We ran r2SCAN+U on Zn2Fe7O12 (space group I41/amd) and found that its formation energy per atom is -1.7 eV per atom.
When PbReO4Cl (space group Pmn21) is calculated with r2SCAN+rVV10, the formation energy per atom is -1.7 eV per atom.
When V13RaO18 (space group P1) is calculated with r2SCAN+U, the formation energy per atom is -2.5 eV per atom.
When Sc6C3Se2 (space group C2/m) is calculated with LDA, the formation energy per atom is -1.1 eV per atom.
When wurtzite-derived magnesium germanium nitride is calculated with HSE, the formation energy per atom is -0.6 eV per atom.
Measurements on Na2CrO4 (Cmcm) find a formation enthalpy of -1342.2 kJ/mol, or -1.9873 eV/atom (298 K). We ran r²SCAN on Na2CrO4 (disodium chromate) (space group Cmcm) and found that its formation energy per atom is -2.1 eV per atom.
When Y2SrO2 (space group I4/mmm) is calculated with GGA-PBEsol, the formation energy per atom is -2.4 eV per atom.
When Cr8Re (space group I4/mmm) is calculated with r²SCAN, the formation energy per atom is 0.0 eV per atom.
We ran GGA-PBEsol on Au2La3N (space group Cmcm) and found that its formation energy per atom is -0.9 eV per atom.
When CuLaBaTe3 (space group Pnma) is calculated with r2SCAN+rVV10, the formation energy per atom is -1.5 eV per atom.
When Pd5Li (space group C2/m) is calculated with r²SCAN, the formation energy per atom is -0.2 eV per atom.
We ran r²SCAN on Lu3S4 (space group I4/mmm) and found that its formation energy per atom is -2.2 eV per atom.